| Crystal | Symmetry | Case | Theory | Remark | Result | observed |
|---|---|---|---|---|---|---|
| aluminum nitride (AlN) | - | interstitial N, μ_tot(q = -2) = 1 μB, μ_tot(q = -3) = 0 μB | HISS | one charge is never the lowest (negative U); this method missed its lab check | transition level above valence band (-2/-3) 4.63 eV; transition level below conduction band (-2/-3) 1.98 eV | - |
| ordered In0.25Al0.75P | P-43m | W on the In site, ordered phase of the alloy | HSE06 hybrid DFT | spin-orbit coupling matters here, and is left out; less sure for a partly filled d or f shell; the host's gap may be too narrow | transition level above valence band (+1/0) 1.55 eV; transition level below conduction band (+1/0) 0.85 eV; transition level above valence band (0/-1) 2.03 eV; transition level below conduction band (0/-1) 0.37 eV | - |
| Si | - | C–N complex (C_i–N_Si), μ_tot(q = +1) = 0 μB, μ_tot(q = 0) = 1 μB | HSE06 hybrid DFT | - | transition level above valence band (+1/0) 0.44 eV; transition level below conduction band (+1/0) 0.70 eV | - |
| 4H-CSi | P6_3mc | vacancy–Ti complex (V_Si–Ti_Si), Si h site and Si k site, spin polarization 2 μB at q=0, 3 μB at q=-1, metastable atomic arrangement at q=0 | HISS | the same atoms are lower as another defect; may be a broken-symmetry spin state; the spin is unsure; the pair isn't bound at some charges; this method missed its lab check | transition level above valence band (0/-1) 1.44 eV; transition level below conduction band (0/-1) 2.24 eV | - |
| tetragonal perovskite BaO3Ti | - | Pt on the Ti site | r2SCAN with HSE06 band edges | the perfect host is probably unstable at 0 K; spin-orbit coupling matters here, and is left out; less sure for a partly filled d or f shell; a charge may not be stable; the host's gap is unsure | transition level above valence band (+2/+1) 0.78 eV; transition level below conduction band (+2/+1) 2.52 eV; transition level above valence band (+1/0) 0.90 eV; transition level below conduction band (+1/0) 2.41 eV; transition level above valence band (0/-1) 2.55 eV; transition level below conduction band (0/-1) 0.76 eV | - |
| rhombohedral YOF | R-3m | interstitial Au | HSE06 hybrid DFT | a lower state may be missing; spin-orbit coupling matters here, and is left out; less sure for a partly filled d or f shell; the host's gap may be too narrow; this method missed its lab check | transition level above valence band (+3/+1) 1.44 eV; transition level below conduction band (+3/+1) 5.19 eV | - |
| monoclinic O2Zr | - | Ga–Cl complex (Ga_Zr–Cl_O), lowest formation energy configuration for each q | r2SCAN meta-GGA | one charge would lose its carrier to a band; not checked against measurements | transition level above valence band (0/-2) 4.20 eV; pressure coefficient of the transition level's height above the valence band (0/-2) 9 meV/GPa; pressure coefficient of the transition level's depth below the conduction band (0/-2) -9 meV/GPa | - |
| ordered Hf0.5Zr0.5O2 | Pc | Ta on the Hf site, μ_tot(q = -3) = 0 μB, μ_tot(q = -4) = 1 μB | HSE06 hybrid DFT | the host itself traps this carrier about as well | transition level above valence band (-3/-4) 5.44 eV; transition level below conduction band (-3/-4) 0.18 eV | - |
| bixbyite In2O3 | Ia-3 | W on In's site next to interstitial O, in its lowest form at each charge | DD-r2SCAN | not checked against measurements | transition level above valence band (+3/+1) 1.45 eV; pressure coefficient of the transition level's height above the valence band (+3/+1) -17 meV/GPa; pressure coefficient of the transition level's depth below the conduction band (+3/+1) 53 meV/GPa | - |
| β-N4Si3 | - | H–vacancy complex (H_i–V_N), N site in a shell of 3 Si, mean radius 1.74 Å, charge states -1 and -2 with net moments of 1 μB and 0 μB respectively, the -1 state being metastable | r2SCAN meta-GGA | one charge is never the lowest (negative U); this method missed its lab check | transition level above valence band (-1/-2) 2.77 eV; transition level below conduction band (-1/-2) 2.22 eV | - |
| α-Al2O3 | - | Zn on the Al site, μ_tot(q = +1) = 2 μB, μ_tot(q = 0) = 1 μB | HSE06 hybrid DFT | - | transition level above valence band (+1/0) 0.57 eV; transition level below conduction band (+1/0) 7.55 eV | - |
| wurtzite GaN | P63mc | Fe on Ga's site next to interstitial Li, in its lowest form at each charge | HSE06 hybrid DFT | not checked against measurements | transition level above valence band (+1/0) 1.99 eV; pressure coefficient of the transition level's height above the valence band (+1/0) 8 meV/GPa; pressure coefficient of the transition level's depth below the conduction band (+1/0) 30 meV/GPa | - |
| luzonite Ga3AlAs4 | P-43m | Bi on Al's site, an ordered alloy | r2SCAN with HSE06 band edges | spin-orbit coupling matters here, and is left out | transition level above valence band (+2/+1) 0.36 eV; transition level below conduction band (+2/+1) 1.31 eV; transition level above valence band (+1/0) 0.91 eV; transition level below conduction band (+1/0) 0.77 eV | - |
| MgO | Fm-3m | N on O's site, net spin 2 μB at charge +1 and 1 μB at charge 0 | HISS | this method missed its lab check | transition level above valence band (+1/0) 1.63 eV; transition level below conduction band (+1/0) 6.18 eV | - |
| ferroelectric LiO3Ta | - | Be on the Ta site | DD-RSH-CAM | the carriers may be the host's own; a charge may not be stable | transition level above valence band (+3/+2) 1.30 eV; transition level below conduction band (+3/+2) 5.24 eV | - |
| ordered Ga0.875Al0.125As | F-43m | W on the Al site, ordered phase of the alloy | DD-RSH-CAM | spin-orbit coupling matters here, and is left out; less sure for a partly filled d or f shell | transition level above valence band (+1/0) 0.95 eV; transition level below conduction band (+1/0) 0.76 eV; transition level above valence band (0/-1) 1.49 eV; transition level below conduction band (0/-1) 0.22 eV | - |
| zincblende SZn | - | Au on the Zn site, lowest formation energy configuration for each q | HSE06 hybrid DFT | not checked against measurements | transition level above valence band (0/-1) 1.01 eV; pressure coefficient of the transition level's height above the valence band (0/-1) 1 meV/GPa; pressure coefficient of the transition level's depth below the conduction band (0/-1) 62 meV/GPa | SZn (phase not stated): defect level above the valence band = 1200 meV (for Au, acceptor) |
| α-quartz O2Si | - | H–P complex (H_i–P_Si), total spin moment of 1 μB in the +1 charge state and 0 μB in the 0 charge state, with a metastable structure in the 0 charge state | HISS | it has rearranged away from the named sites; one charge is never the lowest (negative U); this method missed its lab check | transition level above valence band (+1/0) 3.49 eV; transition level below conduction band (+1/0) 5.48 eV | - |
| monoclinic HfO2 | P2_1/c | Cu–Al complex (Cu_i–Al_Hf), lowest formation energy configuration for each q | HSE06 hybrid DFT | not checked against measurements | transition level above valence band (+2/+1) 0.91 eV; pressure coefficient of the transition level's height above the valence band (+2/+1) -5 meV/GPa; pressure coefficient of the transition level's depth below the conduction band (+2/+1) 6 meV/GPa | - |
| cubic O3Y2 | Ia-3 | Cu on the Y site, Y site in a shell of 6 O, mean radius 2.28 Å, charge states 0 and -1 with net moments of 2 μB and 1 μB respectively, the 0 state being metastable | r2SCAN meta-GGA | this method missed its lab check | transition level above valence band (0/-1) 1.04 eV; transition level below conduction band (0/-1) 3.63 eV | - |
| ordered AlSb0.125As0.875 | F-43m | Zn interstitial, ordered phase of the alloy | HSE06 hybrid DFT | a lower state may be missing; a charge may not be stable; this method missed its lab check | transition level above valence band (+2/+1) 0.95 eV; transition level below conduction band (+2/+1) 0.72 eV; transition level above valence band (+1/0) 1.13 eV; transition level below conduction band (+1/0) 0.53 eV | - |
| 2H-WS2 | P63/mmc | interstitial H, net spin 1 μB at charge 0 and 0 μB at charge -1 | r2SCAN meta-GGA | this method missed its lab check | transition level above valence band (0/-1) 0.89 eV; transition level below conduction band (0/-1) 0.20 eV | - |
| ordered Mg0.125Zn0.875Se | F-43m | N interstitial, ordered phase of the alloy | G₀W₀@r2SCAN + r2SCAN relaxation energies | a lower state may be missing; the host's gap may be too narrow; not converged with the cell's size; not checked against measurements | transition level above valence band (0/-1) 1.93 eV | - |
| tetragonal O3SrTi | I4/mcm | Mg on the Ti site, μ_tot(q = -1) = 1 μB, μ_tot(q = -2) = 0 μB | DD-r2SCAN | one charge is never the lowest (negative U); depends on the cell's size; the host itself traps this carrier about as well; may include a distortion of the host itself | transition level above valence band (-1/-2) 0.50 eV; transition level below conduction band (-1/-2) 3.25 eV | - |
| ordered Ga0.75Al0.25P | P-43m | Cr on the Ga site, ordered phase of the alloy | HSE06 hybrid DFT | less sure for a partly filled d or f shell; this method missed its lab check | transition level above valence band (+1/0) 0.42 eV; transition level below conduction band (+1/0) 1.87 eV; transition level above valence band (0/-1) 0.97 eV; transition level below conduction band (0/-1) 1.32 eV | - |
| diamond (C) | - | substitutional W dopant, total spin moment of 1 μB in the -1 charge state and 0 μB in the -2 charge state, with a metastable structure in the -1 charge state | HSE06 hybrid DFT | - | transition level above valence band (-1/-2) 3.28 eV; transition level below conduction band (-1/-2) 2.02 eV | - |
| As2Se3 | C2/m | Au interstitial | HSE06 hybrid DFT | a lower state may be missing; spin-orbit coupling matters here, and is left out; less sure for a partly filled d or f shell; a charge may not be stable; this method missed its lab check | transition level above valence band (+3/+1) 0.09 eV; transition level below conduction band (+3/+1) 0.93 eV | - |
| wurtzite ZnO | P63mc | Ag on Zn's site next to a vacancy of O, in its lowest form at each charge | HSE06 hybrid DFT | not checked against measurements | transition level above valence band (+2/+1) 0.26 eV; pressure coefficient of the transition level's height above the valence band (+2/+1) -29 meV/GPa; pressure coefficient of the transition level's depth below the conduction band (+2/+1) 45 meV/GPa | - |
| β-Ga2O3 | - | vacancy–Hf complex (V_Ga–Hf_Ga), 4-fold O-coordinated Ga site (mean distance 1.84 Å) and 4-fold O-coordinated Ga site (mean distance 1.84 Å), total magnetic moment 1 μB for q = -1 and 0 μB for q = -2, metastable configuration for q = -1 | r2SCAN meta-GGA | it has rearranged away from the named sites; one charge is never the lowest (negative U); this method missed its lab check | transition level above valence band (-1/-2) 0.71 eV; transition level below conduction band (-1/-2) 2.31 eV | - |
| cubic O3Sc2 | Ia-3 | Ru on the Sc site, at the 8a Wyckoff position with 6 O nearest neighbours, average distance 2.12 Å | r2SCAN with HSE06 band edges | less sure for a partly filled d or f shell; a charge may not be stable; the host's gap may be too narrow | transition level above valence band (-1/-4) 5.40 eV; transition level below conduction band (-1/-4) 0.29 eV | - |
| gallium arsenide (GaAs) | - | Rh interstitial, lowest formation energy configuration for each q | DD-r2SCAN | - | transition level above valence band (0/-1) 0.98 eV; pressure coefficient of the transition level's height above the valence band (0/-1) 7 meV/GPa; pressure coefficient of the transition level's depth below the conduction band (0/-1) 107 meV/GPa | - |
| gallium phosphide (GaP) | - | Zn–Cd complex (Zn_Ga–Cd_Ga), lowest formation energy configuration for each q | HSE06 hybrid DFT | not checked against measurements | transition level above valence band (0/-1) 0.06 eV; pressure coefficient of the transition level's height above the valence band (0/-1) 2 meV/GPa; pressure coefficient of the transition level's depth below the conduction band (0/-1) -22 meV/GPa | - |